tetragonal Ru2ZrY in P4/mmm; r2SCAN+rVV10; volume 18 Å³ per atom
Ni5ZrO4(BO3)2 in Pnma; DFT-HSE06; calculated band gap 4.5 eV